Simulation summary

Formula & Symmetry & System & Theory & Remark & Result \\
\hline
hexagonal Re & P63/mmc & palladium impurity atoms dissolved & optB86b-vdW on r2SCAN geometries & the same calculation in r2SCAN missed its lab check on differences between solutes & activation energy for vacancy-mediated diffusion at equilibrium, referenced to the most stable site 5.06 eV \\
the gas-phase protolysis W(CH3O)3Cl2 + CH3OH → W(CH3O)4Cl + HCl & - & - & collision-limit rate theory on ωB97M-V//ωB97X-D3(BJ) & this method missed its lab check on rates; no saddle was found, and the real rate may be far lower; a second search found a slower path, over a saddle; strong spin-orbit coupling is left out & log₁₀ of the upper-bound fraction of reactive collisions at 100 °C (infinite-pressure limit) -3.2; log₁₀ of the upper-bound fraction of reactive collisions at 200 °C (infinite-pressure limit) -2.8; log₁₀ of the upper-bound fraction of reactive collisions at 300 °C (infinite-pressure limit) -2.5; log₁₀ of the upper-bound fraction of reactive collisions at 400 °C (infinite-pressure limit) -2.4 \\
baddeleyite (ZrO2) & - & Ga-Cl pair (GaZr–ClO), charge -1, spin 1/2, on the O site with 3 Zr at a mean 2.09 Å, about C1 symmetry, nucleus: Zr with 7 O at 2.05 to 2.30 Å, 5.64 Å from the atom with the most spin & HSE06 & this charge is never the stable one & spin density integrated over the atom's Voronoi cell 0.006 electrons; spin-up minus spin-down s occupation in the atom's PAW sphere 0.002 electrons; integrated d spin density inside the atomic PAW sphere 0.005 electrons \\
Cu_4 on TiN(111):NH, with NH in all sites of the next N layer & - & unreacted adsorbed state & PBEsol & the same calculation in r2SCAN+rVV10 missed its lab check; rests on an intact structure that is metastable against reacting with the surface; an idealized termination & E(heaped or upright) − E(flat-lying) -0.84 eV \\
SiGe (F-43m) with V on 3.12% of the Ge sites (7.3×10²⁰ cm⁻³) & - & ordered alloy, periodic array of neutral dopants, at the undoped r2SCAN lattice, no spin-orbit coupling & HSE06 on r2SCAN geometries & not checked against measurements & majority-spin energy shift due to doping of the lowest-lying state of the split conduction band bottom 0.031 eV; percentage spectral weight in the lowest-lying majority-spin level of the split conduction band bottom 65 %; ΔE on doping (2nd-lowest sublevel of the split CB edge, majority spin) 0.246 eV; majority-spin spectral weight of the second-lowest level of the split bottom of the conduction band 18 %; change on doping of the energy of the third-lowest level split off the conduction band edge, majority-spin channel 0.445 eV; SW of the third-lowest conduction-band-edge sublevel, majority spin 9 % \\
OH-terminated m-HfO2(001) (7.6 bridging OH nm⁻²) & - & O atom (bonded to C, and to Hf of the surface) of intact adsorbed acetic acid, surface concentration Γ = 0.95 nm⁻² & HSE06 ΔSCF on r2SCAN+rVV10 geometries & its lab check passed, but had no case like this; at best metastable, as a reacted form is lower & O 1s BE (vs. E_vac of the adsorbate-free surface, one-point calibration to experiment) 537.87 eV; O 1s core-level shift with respect to the substrate line 2.56 eV \\
amorphous InGaZnO4 with a surface OH density of 6.9 nm⁻² & - & band of the wag of SiH2 bonded to two O (mixed with the antisymmetric Si-O stretch of O bonded to Ga and Si; one mode per cell) at the reacting site after the step O-H* + O-SiH2(NHtBu)* → (O)2SiH2* + tBuNH2 (earlier: SiH2(NHtBu)2 binds at O-H and loses NHtBu as tBuNH2), cell area 1.2 nm² & rev-vdW-DF2 & such values missed their lab check in r2SCAN+rVV10; one small patch, and a learned potential made the glass; the product may have lower forms & harmonic vibrational frequency 899 cm^-1 \\
hydroxylated rutile SnO2(110), with 4.7 terminal OH and 4.7 bridging OH per nm² & - & reaction O-H* + ZnMe2 → O-ZnMe* + CH4 (first ligand exchange), 1.29 nm² cell & HSE06-D3(BJ)//r2SCAN+rVV10 & r2SCAN+rVV10 missed its lab check on barriers; sensitive to the slab's thickness & transition-state energy relative to the adsorbed state 0.39 eV; TS energy vs. separated reactants -0.13 eV; ΔE‡_rev (adsorbed products) 1.68 eV; overall kinetic barrier for reaction and desorption (largest cumulative climb between any state and a later one) 0.39 eV \\
oxidative addition IrH(PF3)3(g) + CH3OH(g) → IrH2(CH3O)(PF3)3(g) & - & - & transition-state theory with Eckart tunneling on PW6B95-D3(BJ)//ωB97X-D3(BJ) & the same calculation in ωB97M-V missed its lab check on rates; in ωB97M-V at 300 °C it's limited by the product's own Gibbs energy, so only an upper bound; a species has a lower, rearranged form; needs a change of spin, so may be far slower; may be far slower at low pressure; a path in another spin may be far faster; strong spin-orbit coupling is left out; a species is a high-lying triplet, not what would really form & decadic logarithm of the infinite-pressure rate coefficient in cm³ s⁻¹ molecule⁻¹ for the singlet route at 100 °C -49.4; decadic logarithm of the infinite-pressure rate coefficient in cm³ s⁻¹ molecule⁻¹ for the singlet route at 200 °C -41.8; decadic logarithm of the infinite-pressure rate coefficient in cm³ s⁻¹ molecule⁻¹ for the singlet route at 300 °C -36.8; decadic logarithm of the infinite-pressure rate coefficient in cm³ s⁻¹ molecule⁻¹ for the singlet route at 400 °C -33.3 \\
CH3 adsorbed on Ir(211) precovered with 1.6 acac per nm² & - & 1.82 nm² cell, acac: acetylacetonate & rev-vdW-DF2 & this method missed its lab check on clean surfaces; the layer has a lower arrangement that the search missed; the search may have missed a lower arrangement of the layer; the clean surface's cell may differ in width & change in adsorption energy relative to the clean surface (positive = weaker binding) 0.14 eV \\
PH3 on α-cristobalite SiO2 (101) with 4.9 Si-H groups per square nanometre & - & molecular adsorbate, areal density 0.61 nm⁻² & r2SCAN+rVV10 & not checked against measurements & electronic adsorption energy ΔE_ads, exothermic negative -0.18 eV \\
Ge dangling bond bonded to two Si atoms and one Ge atom near the interface between SiO2 and fully relaxed Si0.5Ge0.5(001) & - & 1.4 Å into the Si0.5Ge0.5 from interface 1, total charge 0, reaction: Ge-F + H2O → Ge-OH + HF & HISS + transition-state theory with a kT/h prefactor & one path at one site in one model; not checked against measurements & base-10 logarithm of the zero-point-corrected forward rate in s⁻¹ at 125 °C -1.4; base-10 logarithm of the zero-point-corrected forward rate in s⁻¹ at 400 °C 4.7; log10(k_rev/s⁻¹) with zero-point energy correction at 125 °C 0.4; log10(k_rev/s⁻¹) with zero-point energy correction at 400 °C 5.7 \\
the product complex of the gas-phase protolysis Cu(hfac)(cod) + HCl → Cu(cod)Cl + Hhfac & - & singlet; Hhfac: hexafluoroacetylacetone (enol), cod: 1,5-cyclooctadiene, hfac: hexafluoroacetylacetonate & ωB97X-D3(BJ) & - & entropy relative to the separated reactants at 298 K and 1 bar -137.7 J/(mol K); Hirshfeld fragment charge (first reactant) 0.27 e \\
zinc-blende GaP & - & H-Zn pair (H_i–Zn_Ga), ground-state structure at each charge state q & HSE06 & the pair may not be bound; not checked against measurements & lowest principal elastic dipole moment at charge -2 and EF = Ev (positive sign: defect expands the lattice) 0.7 eV; intermediate principal component of the defect elastic dipole in charge state -2, Fermi energy at the valence-band maximum, positive for a defect that expands the host 2.4 eV; largest elastic dipole eigenvalue at charge -2, Fermi energy at the valence-band maximum (positive if the lattice expands) 2.4 eV \\
diamond-cubic Ge & Fd-3m & interstitial F next to interstitial O, at the measured lattice, charge +1, Cs symmetry, local vibrational mode: the highest of 4, an asymmetric Ge-O-Ge stretch & RPBE & - & harmonic wavenumber for a supercell of 64 lattice sites with single-k-point sampling 681 cm^-1 \\
layer of Ni adatoms on the Al-terminated (100) surface of NiAl & - & surface cell area 1.0 nm² & rev-vdW-DF2 & not checked against measurements & average formation energy per adsorbate with respect to solid Ni, 1.0 adsorbates/nm² -0.21 eV; average formation energy per adsorbate with respect to solid Ni, 10.0 adsorbates/nm² -0.29 eV; average formation energy per adsorbate with respect to solid Ni, 12.1 adsorbates/nm² -0.27 eV; average formation energy per adsorbate with respect to solid Ni, 23.1 adsorbates/nm² -0.02 eV \\